Simulation summary

With DFT (r2SCAN), we obtain for a (111) slab of C1b MnAuSn (remark: on the Mn side of (111), N next to Mn, H to Au and Mn) an energy of NH3's fragments side by side in r2SCAN of 0.03 eV.
With DFT (r2SCAN), we obtain for a (001) slab of MgZr4N5 in I4/m, #87 (remark: on (001), N next to Zr, H to N) an energy of NH3's fragments side by side in r2SCAN of -0.27 eV.
Calculations on a (31-3) slab of η2-CuAl with DFT (r2SCAN) (remark: on (31−3), next to Al and Cu) yield an energy of NH3's fragments side by side in r2SCAN of -1.19 eV.
Calculations on the (310) surface of Ti4NbN5 in I4/m with DFT (r2SCAN) (remark: on (310), N next to Ti, H to N) yield an energy of NH3's fragments side by side in r2SCAN of 0.04 eV.
With DFT (r2SCAN), we obtain for a (001) slab of LuPb2 in I4/mmm, #139 (remark: on (001), next to Lu) an energy of NH3's fragments side by side in r2SCAN of 0.09 eV.
Calculations on a (100) slab of antiperovskite Nd3InN in Pm-3m, #221 with DFT (r2SCAN) (remark: on the Nd2N side of (100), N next to Nd, H to N) yield an energy of NH3's fragments side by side in r2SCAN of -1.10 eV.
Calculations on the (100) surface of Mn3GaN in Pm-3m with DFT (r2SCAN) (remark: on the MnGa side of (100), N next to Ga and Mn, H to Mn) yield an energy of NH3's fragments side by side in r2SCAN of -0.70 eV.
With DFT (r2SCAN), we obtain for a (102) slab of EuCu4P3 in P4/mmm, #123 (remark: on (102), N next to Eu, H to P) an energy of NH3's fragments side by side in r2SCAN of 0.21 eV.
Calculations on a (010) slab of Sr3Hg2Tl in Cmmm, #65 with DFT (r2SCAN) (remark: on (010), N nearest to Sr, H to Hg) yield an energy of NH3's fragments side by side in r2SCAN of -1.03 eV.
Calculations on the (001) surface of Tb2Ta2C3 in C2/m with DFT (r2SCAN) (remark: on the C side of (001), N next to Tb, H to C) yield an energy of NH3's fragments side by side in r2SCAN of -1.79 eV.
With DFT (r2SCAN), we obtain for a (001) slab of Sc2HfN3 in I4/mmm, #139 (remark: on (001), N next to Sc, H to N) an energy of NH3's fragments side by side in r2SCAN of -0.17 eV.
Calculations on a (100) slab of Ti7MoN8 in Fm-3m, #225 with DFT (r2SCAN) (remark: on the Ti3MoN4 side of (100), N next to Mo, H to N) yield an energy of NH3's fragments side by side in r2SCAN of -0.17 eV.
With DFT (r2SCAN), we obtain for a (10-14) slab of ordered Ta0.5Nb0.5C in R-3m, #166 (remark: on (10−14), N next to Ta, H to C) an energy of NH3's fragments side by side in r2SCAN of 0.00 eV.
Calculations on a (211) slab of cubic BaFeO3 with DFT (r2SCAN) (remark: on (211), N next to Ba and Fe, H to O) yield an energy of NH3's fragments side by side in r2SCAN of -0.70 eV.
Calculations on a (131) slab of TaNb5C6 in C2/m, #12 with DFT (r2SCAN) (remark: on (131), N next to Ta, H to C) yield an energy of NH3's fragments side by side in r2SCAN of -0.03 eV.
With DFT (r2SCAN), we obtain for a (10-12) slab of Zr2TiN3 in P-3m1, #164 (remark: on (10−12), N next to Zr, H to N) an energy of NH3's fragments side by side in r2SCAN of -0.39 eV.
Calculations on a (011) slab of BaIn2 in Imma, #74 with DFT (r2SCAN) (remark: on (011), N next to Ba, H to In) yield an energy of NH3's fragments side by side in r2SCAN of -0.05 eV.
Calculations on a (001) slab of Mn2FeGe3 in Cmmm, #65 with DFT (r2SCAN) (remark: on the Mn2FeGe side of (001), N next to Mn, H to Fe and Mn) yield an energy of NH3's fragments side by side in r2SCAN of -1.18 eV.
With DFT (r2SCAN), we obtain for the (110) surface of SrCu4Si in Cmmm (remark: on the SrCu side of (110), N next to Sr, H to Cu) an energy of NH3's fragments side by side in r2SCAN of -1.64 eV.
With DFT (r2SCAN), we obtain for the (115) surface of La3Ni3Si7 in Amm2 (remark: on the first side of (115), N next to La, H to Si) an energy of NH3's fragments side by side in r2SCAN of -0.92 eV.
With DFT (r2SCAN), we obtain for a (100) slab of Zr5Si2As2 in Cmce, #64 (remark: on (100), next to Zr) an energy of NH3's fragments side by side in r2SCAN of -1.36 eV.
With DFT (r2SCAN), we obtain for a (112) slab of CaNiIn4 in Cmcm, #63 (remark: on (112), N next to Ca and Ni, H to In and Ni) an energy of NH3's fragments side by side in r2SCAN of -0.82 eV.
Calculations on a (110) slab of BaCu2Ga3 in Cmcm, #63 with DFT (r2SCAN) (remark: on the Ba side of (110), N next to Ba, H to Cu) yield an energy of NH3's fragments side by side in r2SCAN of -0.59 eV.
With DFT (r2SCAN), we obtain for the (001) surface of ZrCo2B2 in I4/mmm (remark: on the B side of (001), next to B and Co) an energy of NH3's fragments side by side in r2SCAN of -1.16 eV.
With DFT (r2SCAN), we obtain for a (210) slab of SrGaAs in Pnma, #62 (remark: on (210), N next to Ga and Sr, H to As) an energy of NH3's fragments side by side in r2SCAN of -0.37 eV.
Calculations on the (100) surface of Ti8CN7 in Fm-3m with DFT (r2SCAN) (remark: on the Ti4CN3 side of (100), N next to Ti, H to C) yield an energy of NH3's fragments side by side in r2SCAN of -0.05 eV.
Calculations on a (100) slab of Eu3InO in Pm-3m, #221 with DFT (r2SCAN) (remark: on the Eu2O side of (100), N next to Eu, H to O) yield an energy of NH3's fragments side by side in r2SCAN of 0.15 eV.
With DFT (r2SCAN), we obtain for a (10-14) slab of HfTaC2 in R-3m, #166 (remark: on (10−14), N next to Hf, H to C) an energy of NH3's fragments side by side in r2SCAN of -0.36 eV.
With DFT (r2SCAN), we obtain for a (20-1) slab of Mn2Fe3 in C2/c, #15 (remark: on (20−1), next to Fe and Mn) an energy of NH3's fragments side by side in r2SCAN of -1.24 eV.
Calculations on a (110) slab of Ta3Al in Cmcm, #63 with DFT (r2SCAN) (remark: on (110), N next to Al and Ta, H to Ta) yield an energy of NH3's fragments side by side in r2SCAN of -2.52 eV.
Calculations on a (110) slab of Mo6Fe3NiN2 in P21, #4 with DFT (r2SCAN) (remark: on the FeNi side of (110), next to Fe and Mo) yield an energy of NH3's fragments side by side in r2SCAN of -1.83 eV.
Calculations on the (110) surface of TiNbRe2 in Fm-3m with DFT (r2SCAN) (remark: on (110), N next to Re and Ti, H to Nb, Re and Ti) yield an energy of NH3's fragments side by side in r2SCAN of -2.23 eV.